{"compound": "diamond cubic silicon", "space_group": "Fd-3m", "system": "N at a substitutional site paired with Sn at a substitutional site (N_Si–Sn_Si), charge +1, atom: Si with 1 N at 1.96 Å and 3 Si at 2.39 to 2.42 Å, 2.0 Å from the defect", "method": "r2SCAN ΔSCF", "remark": "such values missed their lab check; one k-point can split like atoms by about 0.3 eV; the frozen core may make Si's shifts 10 to 20% too large", "ΔE_B(Si 2p) relative to the perfect crystal [eV]": 1.40, "initial-state component of the silicon 2p XPS chemical shift, referenced to the defect-free host [eV]": 1.39, "final-state contribution to the Si 2p core-level shift relative to the perfect crystal [eV]": 0.01}
{"compound": "charge-compensated Al/Sc co-doped polar orthorhombic Hf0.5Zr0.5O2 (Pca2_1) with Al on 6.25% and Sc on 6.25% of cation sites and vacancies on 3.12% of O sites", "system": "0 GPa, one Hf14Zr14Al2Sc2O62 quasirandom supercell, spatially uniform +P to −P switching, tetragonal pathway", "method": "r2SCAN+rVV10", "remark": "not checked against measurements; a more distorted form of the stress-free polar phase is lower", "energy of the switched state relative to the initial state, with the dopant sites unchanged [meV per formula unit]": 44.7, "spontaneous polarization P_s (half the switched charge along c) [μC/cm²]": 43.4}
{"compound": "overlayer of F atoms on C49-TiSi2(021) (Si termination, a < c < b)", "system": "in-plane cell area 1.36 nm²", "method": "rev-vdW-DF2", "remark": "the surface itself rearranges; lies above a mixture of thinner and denser layers in rev-vdW-DF2", "Φ(θ = 7.4 nm⁻²) [eV]": 5.94, "average QTAIM (Bader) charge per adsorbate at 7.4 nm⁻² [e]": -0.86}
{"compound": "non-crystalline Al2O3 carrying 7.2 OH per nm² of surface", "system": "surface O atom (bonded to H and 2 Al; donating an H bond to O; 2.5 Å below the adsorbate-free surface's top heavy atom) beside intact adsorbed Si2Cl6, surface coverage 0.90 nm⁻²", "method": "r2SCAN ΔSCF on r2SCAN+rVV10 geometries", "remark": "its lab check passed, but had no case like this; one small patch, and a learned potential made the glass; the surface is metastable, as it has a lower form; a bond of the surface opens", "O 1s core-electron binding energy (CEBE) from the adsorbate-free substrate's vacuum level on a scale anchored to one measured line [eV]": 537.86, "O 1s chemical shift referenced to the substrate's own O 1s line [eV]": 1.83, "initial-state contribution to the substrate-referenced oxygen 1s binding-energy shift [eV]": 1.36, "final-state relaxation term in BE(O 1s) − BE(substrate O 1s) [eV]": 0.47}
{"compound": "surface reaction Ti(HI)NI_ads → TiNI_ads + HI_ads at the N/Ti-terminated (100) surface of TiN", "method": "r2SCAN+rVV10//rev-vdW-DF2", "remark": "the same calculation in rev-vdW-DF2 missed its lab check", "E_a from the adsorbed reactant [eV]": 0.36}
{"compound": "(Al, Cl) co-doped rutile TiO2 with 1 Al replacing Ti and 1 Cl replacing O in 16 formula units", "system": "lowest in energy of the arrangements tried, relaxed to σ_ij = 0, Cm space group, indexed on the ideal rutile cell with a ≤ b", "method": "PBEsol on r2SCAN+rVV10 geometries", "remark": "not checked against measurements; the rutile cell can't hold a distortion that may lower it", "mean Z*_aa(Ti) [e]": 5.72, "average Born effective charge of Ti along the b axis [e]": 5.72, "mean Born effective charge Z*_cc of Ti [e]": 7.25, "mean Z*_aa(Al) [e]": 3.78, "average Born effective charge of Al along the b axis [e]": 3.78, "mean Born effective charge Z*_cc of Al [e]": 3.90}
{"compound": "adsorbed H atom on ScSi(010) with Sc termination", "system": "axes c < a < b, 1.7 H atoms/nm², most stable site", "method": "RPBE on rescaled rev-vdW-DF2 geometries", "remark": "the same calculation in rev-vdW-DF2 missed its lab check on pure metals", "chemisorption energy of hydrogen (reference: 0.5 H2 gas, exothermic negative) [eV]": -0.23}
{"compound": "gas-phase dissociative ionization e⁻ + BEtCl → BEt⁺ (rearranged) + Cl + 2 e⁻", "method": "B2GP-PLYP-D3(BJ)//ωB97X-D3(BJ)", "remark": "not checked against measurements", "thermochemical reaction threshold ΔE(0 K) [eV]": 12.57}
{"compound": "WSi2", "space_group": "I4/mmm", "system": "free-standing 0.68 nm thick (110) film, 3 atomic layers, with 5.6 H atoms/nm² adsorbed in an ordered layer on the top face", "method": "DFT (r2SCAN)", "relaxed interlayer spacing d_1,2 (layers numbered from the top) [Å]": 2.282, "relaxed interlayer spacing d_2,3 (layers numbered from the top) [Å]": 2.254}
{"compound": "ruthenium monosilicide (RuSi)", "space_group": "Pm-3m", "system": "Cl diffusing interstitially, rate-limiting transition state for 3D diffusion, Cl with 4 Si and 2 Ru neighbors", "method": "DFT (r2SCAN)", "closest Cl-Si contact [Å]": 2.07, "closest Cl-Ru contact [Å]": 2.09, "shortest distance from Cl to any Ru site of the undistorted host lattice [Å]": 1.51, "Cl jump distance [Å]": 2.06}
{"compound": "amorphous multicomponent oxide with In, Ga and Zn cations in a mole ratio of 4:2:3", "system": "In atom (with a share of the trapped electrons; neighbours O at 2.10, 2.18, 2.21 and 2.22 Å; nearest metal Ga at 2.91 Å; 4.66 Å from the defect) at interstitial H (charge -1; as a hydroxyl; nearest metals Ga at 2.4 Å, Zn at 2.5 Å, Ga at 2.8 Å, Ga at 2.9 Å and In at 3.0 Å)", "method": "DFT (r2SCAN)", "remark": "not checked against measurements; a learned potential made the glass; it may ionize in a larger cell; metals trap two of the electrons, and in HSE06 such forms are almost never as stable as charge +1; includes a lasting rearrangement of the glass; without the cell's charged background, about 0.2 eV higher per unit of positive charge; with the core hole its sign may differ", "In 1s BE shift (initial state only) vs. mean In BE of the defect-free film [eV]": -0.05, "initial-state In 1s core-level shift (CLS) from the same atom's binding energy in the pristine structure [eV]": 0.10}
{"compound": "Si_3≡Si• centre near the interface of SiO2 on Si0.75Ge0.25(001) strained to Si", "system": "0.8 Å into the Si0.75Ge0.25 from interface 2, total charge 0, reaction: Si-H + HF → Si-F + H2", "method": "HISS", "remark": "one path at one site in one model; not checked against measurements", "activation barrier in the forward direction [eV]": 1.66, "reverse barrier [eV]": 1.95, "reaction energy [eV]": -0.29}
{"compound": "amorphous InGaZnO4 (cooled at 270 K/ps)", "system": "Ga atom (neighbours O at 1.77, 1.80, 1.87 and 1.88 Å; nearest metal In at 2.94 Å; 2.42 Å from the defect) at interstitial H (charge +1; as a hydroxyl; nearest metals Ga at 2.4 Å, Ga at 2.6 Å, In at 2.7 Å, In at 2.8 Å and Ga at 2.9 Å)", "method": "DFT (r2SCAN)", "remark": "not checked against measurements; a learned potential made the glass; without the cell's charged background, about 0.2 eV higher per unit of positive charge; with the core hole its sign may differ", "Ga 1s BE shift (initial state only) vs. mean Ga BE of the defect-free film [eV]": 0.28, "initial-state Ga 1s core-level shift (CLS) from the same atom's binding energy in the pristine structure [eV]": 0.41}
{"compound": "aluminum substituting for zinc at the 180-degree domain wall on (11-20) in wurtzite ZnO", "system": "armchair inversion domain boundary, charge state +1, one defect per 116 Å² of wall area", "method": "r2SCAN+rVV10", "distance from Al to its nearest bonded neighbor at the lowest-energy domain-wall site [Å]": 1.78, "q_Bader(Al) at the most stable domain-wall site [e]": 2.56, "smallest Al bond length, lower-energy domain [Å]": 1.79, "q_Bader(Al) in the preferred domain [e]": 2.56}
{"compound": "h-BN", "space_group": "P63/mmc", "system": "vacancy of B next to a vacancy of N, at the measured lattice, charge -1, spin 1/2, about C2v symmetry, nucleus: N with 2 B at 1.39 to 1.40 Å, with the most spin, mean of 2 alike", "method": "hybrid DFT (HSE06)", "principal component of A(¹⁴N) with the smallest absolute value [MHz]": 86.8, "¹⁴N principal hyperfine coupling constant (middle by magnitude) [MHz]": 90.0, "largest-magnitude principal value of the ¹⁴N hyperfine tensor [MHz]": 155, "core spin-polarisation contribution to the ¹⁴N Fermi contact term [MHz]": -21.5}
{"compound": "the reactant complex of the gas-phase ligand exchange Ni(tmeda)Cl2 + BH3 → NiH(tmeda)Cl + BH2Cl", "system": "triplet; tmeda: tetramethylethylenediamine", "method": "ωB97M-V//ωB97X-D3(BJ)", "remark": "not checked against measurements", "H_rel (298 K, separated reactants as zero) [kJ/mol]": -59.4}